First-principles data

a-SiO2 slab with 4.1 surface OH per nm², reaction C10H23OSi* + H* → C10H24OSi at a full inhibitor layer of (dimethylamino)dimethyl(octyl)silane (bound by SiMe2(nOct)(NMe2) + H* → SiC10H23* + C2H7N; 2.8 per nm²), slab cell with a surface area of 1.45 nm²
functional: transition-state theory on optB88-vdW//r²SCAN+rVV10
remark: r2SCAN+rVV10 missed its lab check on layers' densities and losses; a higher saddle may lie on the way; an unconfirmed saddle; one patch of a glass that a learned potential made; the slab has a lower form; with estimated vibrations
Arrhenius activation energy of the forward reaction at 250 °C: 1.65 eV
log10[k₊ (s⁻¹)] for the forward reaction at 250 °C: -2.4
log10 of the backward rate constant (s⁻¹) at 250 °C: 12.8

Si(100)-(2×1) with one Si–NH2 and one Si–H per dimer and all Si–NH2 sites along the same edge of the row, reaction N-H* + MoCl5 → N-MoCl4* + HCl at a full inhibitor layer of butanethiol (bound by BuSH + NH2* → C4H9S* + NH3; 3.4 per nm²), less one molecule per cell,, at a gas pressure of 10 Pa, in a 1.18 nm² simulation cell
functional: transition-state theory on optB88-vdW//r²SCAN+rVV10
remark: not checked against measurements; from a constrained structure, not a true saddle; the products lie above the transition state; with estimated vibrations
lg(r_net / s⁻¹) per site, competing pathways excluded, T = 250 °C: 2.0
lg(r_net / s⁻¹) per site, competing pathways excluded, T = 400 °C: 1.1
lg(r_net / s⁻¹) per site, competing pathways excluded, T = 550 °C: 0.5

bare Ru(0001) surface, reaction C3H4F3S* → C3H4F3* + S* at a full inhibitor layer of CF3C2H4SH (bound by CF3C2H4SH → C3H4SF3* + ½ H2; 5.7 per nm²), slab cell with a surface area of 1.57 nm²
functional: transition-state theory on r²SCAN+rVV10
remark: this method missed its lab check on layers' densities and losses; the loss may only thin the layer; the product can fall back, so it assumes a further step that takes 1 s; the products may lie far above their lowest places; with estimated vibrations
lg(r_net / s⁻¹) per site, competing pathways excluded, T = 150 °C: -4.3
lg(r_net / s⁻¹) per site, competing pathways excluded, T = 250 °C: -3.6
lg(r_net / s⁻¹) per site, competing pathways excluded, T = 350 °C: -3.0
lg(r_net / s⁻¹) per site, competing pathways excluded, T = 450 °C: -2.7

Si0.5Ge0.5(100) with OH on each dimer's Si and H on its Ge, on alternate sides of the row, reaction O-H* + Ru(EtCp)2 → O-Ru(EtCp)* + EtCpH (Ru(EtCp)2 = bis(ethylcyclopentadienyl)ruthenium) at a full inhibitor layer of (dimethylamino)trimethylsilane (bound by SiMe3(NMe2) + H* → SiC3H9* + C2H7N; 3.3 per nm²), less one molecule per cell,, at a gas pressure of 10 Pa, in a 1.22 nm² simulation cell
functional: transition-state theory on rev-vdW-DF2//r²SCAN+rVV10
remark: not checked against measurements; one random arrangement of the alloy; with estimated vibrations
lg(r_net / s⁻¹) per site, competing pathways excluded, T = 150 °C: -19.2
lg(r_net / s⁻¹) per site, competing pathways excluded, T = 250 °C: -15.9
lg(r_net / s⁻¹) per site, competing pathways excluded, T = 350 °C: -13.7

bare CoSi2(111), ending in a Si-Co-Si trilayer, HfCl4 adsorbed on a full inhibitor layer of aniline (bound by aniline → C6H6N* + H*; 3.6 per nm²), 1.10 nm² cell, gas at 10 Pa
functional: transition-state theory on r²SCAN+rVV10
remark: not checked against measurements; with estimated vibrations
log10 of the equilibrium fractional coverage by the intact molecule at 250 °C, ignoring reactions: -7.2

(111)-oriented TiN terminated by a full monolayer of fluorine instead of the next plane of nitrogen, reaction F* + Hf(NMe2)4 → NMe2* + HfF(NMe2)3 (Hf(NMe2)4 = tetrakis(dimethylamido)hafnium), at a gas pressure of 10 Pa, in a 0.93 nm² simulation cell
functional: transition-state theory on r²SCAN+rVV10
remark: this method missed its lab check on sticking probabilities; crowded by its periodic images; the saddle may be that of another motion
Arrhenius parameter Ea for the rate constant from the adsorbed state at 250 °C: 1.54 eV
log10 of the prefactor of the reaction from the adsorbed state in s⁻¹ at 250 °C: 10.6
decadic logarithm of the rate coefficient in s⁻¹ for reaction out of the adsorbed state at 250 °C: -4.2
log10 of the reactive uptake coefficient at 250 °C: -18.3

bare cubic TaN(100), distorted, MoO2Cl2 adsorbed on a full inhibitor layer of (dimethylamino)trimethylsilane (bound by SiMe3(NMe2) → SiC5H14N* + ½ H2; 1.9 per nm²), 1.54 nm² cell
functional: transition-state theory on optB88-vdW//r²SCAN+rVV10
remark: not checked against measurements; its electronic state is in doubt; the ideal slab's distortion is peculiar to this cell; with estimated vibrations
Arrhenius activation energy for molecular desorption (400 °C): 5.26 eV
log10 of the molecular desorption rate constant in s⁻¹ at 250 °C: -30.9
log10 of the molecular desorption rate constant in s⁻¹ at 400 °C: -19.6
log10 of the molecular desorption rate constant in s⁻¹ at 550 °C: -12.4

bare Cu(111) surface, reaction Ru(chd)(CO)3 → Ru(CO)3* + chd* (Ru(chd)(CO)3 = tricarbonyl(1,3-cyclohexadiene)ruthenium) at a full inhibitor layer of 3-hexyne (bound by hexyne → C6H9* + ½ H2; 2.7 per nm²), less one molecule per cell,, at a gas pressure of 10 Pa, in a 1.48 nm² simulation cell
functional: transition-state theory on rev-vdW-DF2//r²SCAN+rVV10
remark: not checked against measurements; from a constrained structure, not a true saddle; the inhibitors move aside, over an unknown barrier; the top may be a constrained point on the way into the layer; with estimated vibrations
decadic logarithm of the rate coefficient in s⁻¹ for reaction out of the adsorbed state at 250 °C: 6.3

F-terminated amorphous HfO2 (6.7 F nm⁻²), reaction Ru(tmm)(CO)3 → Ru(tmm)(CO)2* + CO (Ru(tmm)(CO)3 = tricarbonyl(trimethylenemethane)ruthenium) at a full inhibitor layer of butanethiol (bound by BuSH + F* → C4H9S* + HF; 4.2 per nm²), slab cell with a surface area of 1.19 nm²
functional: r²SCAN+rVV10
remark: a surface atom is drawn up, over an unknown barrier; an unconfirmed saddle; one patch of a glass that a learned potential made; the slab has a lower form
reacting Ru···F separation at the transition state: 2.91 Å
reacting Ru···C separation at the transition state: 3.06 Å

bare W(110) surface, reaction Ru(EtCp)2 → C14H17Ru* + H* (by C-H scission; Ru(EtCp)2 = bis(ethylcyclopentadienyl)ruthenium) at a full inhibitor layer of butanethiol (bound by BuSH → C4H9S* + ½ H2; 6.1 per nm²), less one molecule per cell,, at a gas pressure of 10 Pa, in a 1.48 nm² simulation cell
functional: transition-state theory on r²SCAN+rVV10
remark: not checked against measurements; an unconfirmed saddle; the reference layer relaxed to a lower form; with estimated vibrations
Arrhenius parameter Ea for the rate constant from the adsorbed state at 250 °C: 1.23 eV
log10 of the prefactor of the reaction from the adsorbed state in s⁻¹ at 250 °C: 12.6
decadic logarithm of the rate coefficient in s⁻¹ for reaction out of the adsorbed state at 250 °C: 0.8
log10 of the backward rate constant (s⁻¹) at 250 °C: 8.1
log10 of the reactive uptake coefficient at 250 °C: -12.9

bare Rh(111) surface, RuO4 adsorbed, slab cell with a surface area of 0.99 nm²
functional: transition-state theory on optB88-vdW//r²SCAN+rVV10
remark: not checked against measurements; a bond of the adsorbed molecule is much longer than in the gas; its electronic state is in doubt; r2SCAN+rVV10's magnetism here may be an artefact
Arrhenius activation energy for molecular desorption (250 °C): 2.73 eV
log10 of the molecular desorption rate constant in s⁻¹ at 150 °C: -15.4
log10 of the molecular desorption rate constant in s⁻¹ at 250 °C: -9.2
log10 of the molecular desorption rate constant in s⁻¹ at 350 °C: -5.0
log10 of the molecular desorption rate constant in s⁻¹ at 450 °C: -2.0

bare Ir(111), bis(cyclopentadienyl)ruthenium adsorbed, 1.02 nm² cell
functional: rev-vdW-DF2//r²SCAN+rVV10
remark: this method missed its lab check on desorption; crowded by its periodic images; the adsorbed molecule has a nearly broken bond
E_ads of the molecule (negative = bound): -2.05 eV

bare Pt(111), reaction Ru(tmm)(CO)3 → C7H5O3Ru* + H* (by C-H scission; Ru(tmm)(CO)3 = tricarbonyl(trimethylenemethane)ruthenium) at a full inhibitor layer of butylphosphonic acid (bound by BuPO3H2 → PC4H10O3* + ½ H2; 4.8 per nm²), less one molecule per cell,, 1.67 nm² cell, gas at 10 Pa
functional: transition-state theory on optB88-vdW//r²SCAN+rVV10
remark: not checked against measurements; an unconfirmed saddle; the reference layer relaxed to a lower form; with estimated vibrations
lg(r_net / s⁻¹) per site, competing pathways excluded, T = 150 °C: -14.8
lg(r_net / s⁻¹) per site, competing pathways excluded, T = 250 °C: -12.4
lg(r_net / s⁻¹) per site, competing pathways excluded, T = 350 °C: -10.7

a-Si3N4 with 4.3 NH2/nm² and 4.3 NH/nm², triisobutylaluminium adsorbed, slab cell with a surface area of 2.33 nm²
functional: r²SCAN+rVV10
remark: one patch of a glass that a learned potential made; the slab has a lower form
shortest distance from the molecule's Al to the surface's N: 2.02 Å
Bader charge of the adsorbate: -0.02 e

amorphous MoO3 with 4.1 OH/nm² (model of the native oxide on Mo), reaction O-[C3H9Si]* + Ru(EtCp)2 → O-Ru(EtCp)* + [C3H9Si]EtCp (Ru(EtCp)2 = bis(ethylcyclopentadienyl)ruthenium) at a full inhibitor layer of (dimethylamino)trimethylsilane (bound by SiMe3(NMe2) + H* → SiC3H9* + C2H7N; 2.7 per nm²), less one molecule per cell,, at a gas pressure of 10 Pa, in a 1.46 nm² simulation cell
functional: transition-state theory on rev-vdW-DF2//r²SCAN+rVV10
remark: not checked against measurements; a lower path may exist; a structure isn't fully relaxed; from a constrained structure, not a true saddle; its electronic state is in doubt; one patch of a glass that a learned potential made; the final products' energy is unknown; with estimated vibrations
lg(r_net / s⁻¹) per site, competing pathways excluded, T = 150 °C: -57.6
lg(r_net / s⁻¹) per site, competing pathways excluded, T = 250 °C: -46.8
lg(r_net / s⁻¹) per site, competing pathways excluded, T = 350 °C: -39.4

hydroxylated monoclinic ZrO2(-111), with 4.5 bridging OH per nm², reaction O-H* + Zr(NMe2)4 → O-Zr(NMe2)3* + HNMe2 (Zr(NMe2)4 = tetrakis(dimethylamido)zirconium) at a full inhibitor layer of butanethiol (bound by BuSH + OH* → C4H9S* + H2O; 3.0 per nm²), less one molecule per cell,, 1.33 nm² cell
functional: optB88-vdW//r²SCAN+rVV10
remark: not checked against measurements; an unconfirmed saddle; other bonds change too
ΔETS (vs. separated reactants): -1.27 eV
surface reaction barrier starting from the adsorbed state: 0.35 eV
ΔETS = ETS(with inhibitor) − ETS(without inhibitor), best site on each surface: 1.07 eV